- cuprite Cu2O, N substituting for O, in its lowest form at each charge: hybrid DFT (HSE06) (remark: the supercell may bias an open shell's anisotropy; a charge isn't stable at this strain; not checked against measurements) ε(+1/0) − E_VBM at +2% (001) biaxial strain, lowest-energy orientation -0.072 eV
- a single Sn adatom on graphene: r2SCAN+rVV10 minimum adatom–C distance at the TS of the lowest-barrier hop 2.85 Å, transition-state height above the clean surface's topmost atom, for the lowest-barrier hop 2.82 Å, Bader charge at the saddle point of the lowest-barrier hop 0.13 e, magnitude of the Hirshfeld atomic spin population N↑ − N↓ of the adatom at the easiest hop's saddle point 1.60 μB